Computed values

Compound  Space group  System  Theory  Remark  Substitution energy [eV]
Ti₄CrGa₃  I4/mmm  Ta on the Ti site, on 1 of 16 sublattice sites  WC  doubtful: it includes the strain energy of another functional's geometry  0.78
ZrOsAs  P31m  P on the As site (next to 6 Os and 3 Zr), on 1 of 9 sublattice sites  LDA  doubtful: it includes the strain energy of another functional's geometry  -1.10
fluorite-type AuIn₂  -  Ir on the In site, on 1 of 16 sublattice sites  LAK  doubtful: it includes the strain energy of another functional's geometry  2.00
Zr6AgIn  Pm-3  Mg substituting for In, 1 in 4  SCAN+rVV10  doubtful: it includes the strain energy of another functional's geometry  1.79
SnSi₁₀C  Pm  P on the Si site (site 10 of 10), on 1 of 40 sublattice sites  MACE-MPA-0 (machine-learned potential)  -  -0.49
alpha2-Ti₃Al  -  Ge on the Ti site, on 1 of 18 sublattice sites  rev-vdW-DF2  doubtful: it includes the strain energy of another functional's geometry  -0.41
Hf5S6Se2Te2  Cm  Lu substituting for Hf (next to 4 S, 1 Se and 1 Te), 1 in 10  PBEsol  doubtful: it includes the strain energy of another functional's geometry  -0.61
MgCd₂Hg₂Te₅  Cm  Au on the Hg site (site 1 of 2), on 1 of 6 sublattice sites  PBEsol  -  0.80
Ag3PSe4  P-43n  Mo substituting for P, 1 in 4  MACE-MPA-0 (machine-learned potential)  -  -0.33
Pt₃Cu₅  Cmmm  Cd on the Cu site (site 1 of 3), on 1 of 20 sublattice sites  r2SCAN  -  -0.23
Sc₅Hf₃N₈  R3̄m  O on the N site (next to 3 Hf and 3 Sc), on 1 of 16 sublattice sites  r2SCAN  -  -1.49
BPSe4  P222  As substituting for Se (site 1 of 2), 1 in 32  MACE-MPA-0 (machine-learned potential)  doubtful: it includes the strain energy of another functional's geometry  0.59
NaHf₂VF₁₁  C2/m  Cl on the F site (site 1 of 5), on 1 of 22 sublattice sites  HSE06  -  3.16
BaAg₂SnS₃Se  P1  P on the Se site, on 1 of 4 sublattice sites  HSE06  -  2.02
YZrAs  P4/nmm  Bi on the As site, on 1 of 8 sublattice sites  HSE06  -  1.50
ordered PbSe₀.₂₅Te₀.₇₅  Pmmm  Ga on the Pb site (site 2 of 3), on 1 of 16 sublattice sites  mBEEF  doubtful: it includes the strain energy of another functional's geometry  1.00